With DFT (r2SCAN), we obtain for Ni3AuInBi (P-6m2) (on the lattice of Ni3CuInBi) a mean distance to the nearest neighbour of 2.507 Å and a mean distance from the Au site to its 11 nearest neighbours of 2.763 Å.